At the DFT-r2SCAN level, an O atom (bonded to 1 In and 2 Ga at 1.87 to 2.20 Å) in low-density amorphous structure of InGaZnO₄ at 5.24 grams per cubic centimetre (quenched, defect-free, sample ID 7) (remark: such values missed their lab check; a learned potential made the glass) shows a quadrupole coupling C_Q of ¹⁷O of 3.16 MHz and a field-gradient asymmetry η of 0.77.